Calculations on Ge₃C [R3m] with GFN1-xTB (tight binding) yield a C33 of 197.7 GPa, a C44 of 38.12 GPa, a ν (Hill average) of 0.358, a HV (empirical estimate) of 4.407 GPa, an isotropic aggregate VP of 5.080 km s⁻¹ and a transverse sound velocity vt of the polycrystalline aggregate of 2.385 km s⁻¹.
Calculations on LaSc2NSe2 [P-3m1] with HSE06 yield a C33 of 190.3 GPa, a C44 of 78.68 GPa, a ν (Hill average) of 0.270, an isotropic aggregate VP of 5.518 km s⁻¹, a transverse sound velocity vt of the polycrystalline aggregate of 3.095 km s⁻¹ and a Debye characteristic temperature from elastic data of 385.1 K.